First-principles data

HSE06 run on SbTeSe3 in P21/m, no. 11 finished: density of electronic states g(E) within roughly 0.2 eV on either side of the Fermi level = 0.337 states/eV per atom
MS-B86bl run on UCoGa5 in P4/mmm, +3% uniaxial strain along [001] finished: density of electronic states g(E) within roughly 0.2 eV on either side of the Fermi level = 0.733 states/eV per atom
r2SCAN run on TaNbCo2Si4 in P-4m2, on the lattice of TaNbCo2Al4 finished: density of electronic states g(E) within roughly 0.2 eV on either side of the Fermi level = 0.747 states/eV per atom
PBEsol run on Ag5Al2 in I4/mmm, no. 139, at 7.5 GPa finished: density of electronic states g(E) within roughly 0.2 eV on either side of the Fermi level = 0.224 states/eV per atom
PBEsol run on In3AlN3P in P3m1, no. 156 finished: density of electronic states g(E) within roughly 0.2 eV on either side of the Fermi level = 0.095 states/eV per atom
r2SCAN run on CrFeIr2 in P2/m (remark: doubtful) finished: density of electronic states g(E) within roughly 0.2 eV on either side of the Fermi level = 0.793 states/eV per atom, spin polarisation near the Fermi level = -5.79 %, highest spin moment of any atom = 2.719 μ_B
GFN1-xTB (tight binding) run on TiWS3Se in R3m, no. 160 (remark: doubtful: it relaxed to a cell whose proportions differ from the given one's by over 8%) finished: density of electronic states g(E) within roughly 0.2 eV on either side of the Fermi level = 0.741 states/eV per atom, G_VRH = 24.18 GPa, Hill-averaged Young's modulus = 64.00 GPa, elastic stiffness c11 = 164.1 GPa, elastic stiffness c12 = 42.70 GPa, elastic stiffness c13 = 18.34 GPa
r²SCAN-L run on YPd2Al in P63/mmc, no. 194 finished: density of electronic states g(E) within roughly 0.2 eV on either side of the Fermi level = 0.575 states/eV per atom
r2SCAN run on NbMo7 in P4/mmm, no. 123, at 5 GPa finished: density of electronic states g(E) within roughly 0.2 eV on either side of the Fermi level = 0.503 states/eV per atom
r2SCAN run on MnP-type palladium monogermanide finished: density of electronic states g(E) within roughly 0.2 eV on either side of the Fermi level = 0.237 states/eV per atom
OFR2 run on europium diselenide (EuSe2) in Immm, no. 71 finished: density of electronic states g(E) within roughly 0.2 eV on either side of the Fermi level = 0.971 states/eV per atom, spin polarisation near the Fermi level = 95.08 %, highest spin moment of any atom = 6.095 μ_B
PBEsol run on Mo4WAl in C2/m finished: density of electronic states g(E) within roughly 0.2 eV on either side of the Fermi level = 0.567 states/eV per atom
PBEsol run on cerium fluorosulfide (CeSF) in P63/mmc, no. 194 (remark: doubtful) finished: density of electronic states g(E) within roughly 0.2 eV on either side of the Fermi level = 2.878 states/eV per atom
r2SCAN run on ordered VSi0.5Ge0.5 in Fm-3m, no. 225, at 12 GPa finished: density of electronic states g(E) within roughly 0.2 eV on either side of the Fermi level = 1.002 states/eV per atom, average Fermi velocity = 3.388 10⁵ m/s
HSE06 run on MgLuCu2 in Amm2 finished: density of electronic states g(E) within roughly 0.2 eV on either side of the Fermi level = 0.476 states/eV per atom, average Fermi velocity = 5.983 10⁵ m/s, energy difference ΔE with respect to the Fm-3m phase = 27.41 meV per atom
vdW-DF2 run on PdPtAgZn in I4/mmm, no. 139 finished: density of electronic states g(E) within roughly 0.2 eV on either side of the Fermi level = 0.319 states/eV per atom
rVV10 run on CoRu2Sb in Fm-3m, no. 225, +3% biaxial strain in the (111) plane, other dimensions held finished: density of electronic states g(E) within roughly 0.2 eV on either side of the Fermi level = 1.117 states/eV per atom, average Fermi velocity = 2.063 10⁵ m/s, spin polarisation near the Fermi level = -28.96 %, highest spin moment of any atom = 1.861 μ_B, magnetocrystalline anisotropy energy E_MCA (positive favors an easy axis) = -0.040 meV per atom, MCA energy density (+ easy axis, − easy plane) = -0.400 MJ/m³
PBEsol run on Hf3Zr3GeSi2 in P-62m, no. 189, +1.5% biaxial strain in the (11-20) plane, other dimensions held finished: density of electronic states g(E) within roughly 0.2 eV on either side of the Fermi level = 0.602 states/eV per atom, strain energy per atom = 8.304 meV per atom, ⟨σ_∥⟩ (tension positive) = 4.423 GPa
HISS run on Fe7Ni2 in P-3m1 (remark: doubtful: the cells may be in different spin or electronic states, so their differences needn't come from the stated change) finished: density of electronic states g(E) within roughly 0.2 eV on either side of the Fermi level = 0.196 states/eV per atom, spin polarisation near the Fermi level = 13.66 %, highest spin moment of any atom = 3.363 μ_B
WC run on TiW2Mn in P4/nmm, no. 129, +2.4% biaxial strain in the (001) plane finished: density of electronic states g(E) within roughly 0.2 eV on either side of the Fermi level = 0.568 states/eV per atom, strain energy per atom = 21.72 meV per atom, ⟨σ_∥⟩ (tension positive) = 10.29 GPa
PBEsol run on Ag2CuAlTe4 in I-4 finished: density of electronic states g(E) within roughly 0.2 eV on either side of the Fermi level = 0.655 states/eV per atom
r2SCAN run on Al5Sn3 in P4/mmm, no. 123 finished: density of electronic states g(E) within roughly 0.2 eV on either side of the Fermi level = 0.413 states/eV per atom
vdW-DF run on NbW2S6 in Cm, no. 8 (remark: doubtful: the average over energy may be far from the value at the Fermi level itself, and can even change the other way) finished: density of electronic states g(E) within roughly 0.2 eV on either side of the Fermi level = 0.326 states/eV per atom
WC run on BaCo2Ge2 in I4/mmm, no. 139 finished: density of electronic states g(E) within roughly 0.2 eV on either side of the Fermi level = 0.422 states/eV per atom